AgAuIn<sub>2</sub>O<sub>4</sub> in P-6m2 (600 K) was studied in DFT-r2SCAN, where its κ<sub>L</sub> along a equals 8.3 W m-1 K-1, its phonon thermal conductivity along b equals 8.3 W m-1 K-1 and its c-axis lattice thermal conductivity equals 9.7 W m-1 K-1.

CdIn<sub>4</sub>P<sub>4</sub>Se in R3m (300 K) was studied in r2SCAN+rVV10, where its κ<sub>L</sub> along a equals 15 W m-1 K-1, its phonon thermal conductivity along b equals 15 W m-1 K-1 and its c-axis lattice thermal conductivity equals 7.8 W m-1 K-1.

Within r2SCAN+rVV10, Cd<sub>3</sub>AsI<sub>2</sub>Br in Pm (300 K) is found to have a κ<sub>L</sub> along a of 0.43 W m-1 K-1, a phonon thermal conductivity along b of 0.55 W m-1 K-1 and a c-axis lattice thermal conductivity of 0.31 W m-1 K-1.

Sr3Al3N5 in P-1 (at 600 K) was studied in DFT-r2SCAN, where its phonon thermal conductivity equals 2.9 W m-1 K-1, its isotopically pure lattice thermal conductivity equals 2.9 W m-1 K-1, its lattice thermal conductivity κ<sub>L</sub> for 100 nm grains equals 2.2 W m-1 K-1, its phonon thermal diffusivity equals 1.1 mm²/s, its C<sub>V</sub>/V equals 2.60 MJ/(m³ K) and its heat-capacity-weighted anharmonic phonon linewidth as a percentage of frequency equals 2.9.